When a free-standing 2D crystal of RbF is calculated with r²SCAN, the average nearest-neighbour interatomic distance is 2.764 angstrom, the thickness between the outermost atoms is 2.862 angstrom, the a is 3.910 angstrom and the ⟨d⟩ from the Rb site to its 5 NNs is 2.766 angstrom.
We ran r²SCAN on MgLa2O4 in No. 139 (+1.6% biaxial (001) strain at constant perpendicular cell length) and found that its average nearest-neighbour interatomic distance is 2.146 angstrom, its distance from oxygen to the closest atom in its first coordination shell is 1.975 angstrom and its maximum distance from O to its first-shell neighbors is 2.318 angstrom.
When InPN2 in No. 156 (constrained to the InBN2 lattice) is calculated with GGA-PBEsol, the average nearest-neighbour interatomic distance is 1.771 angstrom and the average distance from the P site to its first coordination shell is 1.609 angstrom.
We ran GGA-PBEsol on InAlN2 in No. 122 (+3.6% biaxial (001) strain at constant perpendicular cell length) and found that its average nearest-neighbour interatomic distance is 2.012 angstrom, its distance from aluminum to the closest atom in its first coordination shell is 1.945 angstrom and its maximum distance from Al to its first-shell neighbors is 1.945 angstrom.
We ran GGA-PBE on AlBO3 in No. 167 (constrained to the GaBO3 lattice) and found that its average nearest-neighbour interatomic distance is 1.527 angstrom and its ⟨d⟩ from the Al site to its 6 NNs is 2.016 angstrom.
We ran GGA-PBE on GeSi5C6 in P3m1 (on the lattice of PbSi5C6) and found that its average nearest-neighbour interatomic distance is 1.958 angstrom and its ⟨d⟩ from the Ge site to its 4 NNs is 2.011 angstrom.
When ZrAl2Sn in No. 25 is calculated with GGA-PBE (remark: doubtful: the differences between the cells may be largely numerical noise or rounding), the average nearest-neighbour interatomic distance is 2.971 angstrom and the distance from aluminum to the closest atom in its first coordination shell is 2.955 angstrom.
When Fe2PtNi in No. 65 (-3% [001] uniaxial strain, lateral dimensions fixed) is calculated with GGA-PBE, the average nearest-neighbour interatomic distance is 2.567 angstrom, the distance from nickel to the closest atom in its first coordination shell is 2.567 angstrom and the maximum distance from Ni to its first-shell neighbors is 2.603 angstrom.